Calculated properties

Q: What does r2SCAN+rVV10 give for the band of the C-C stretch of CH3 bonded to C (the lower in wavenumber of 2 such; one mode per cell) at the reacting site after the step O-H* + Ru(EtCp)(dmpd) → O-Ru(dmpd)* + EtCpH (dmpd = 2,4-dimethylpentadienyl) on alpha-cristobalite SiO2 (101) surface carrying 4.9 × 10¹⁴ single silanols/cm² (simulation cell of 1.6 nm²) (remark: not checked against measurements; the product may have lower forms)?
A: The IR band intensity per simulation cell (electric field along the surface normal) is 0.9 km/mol.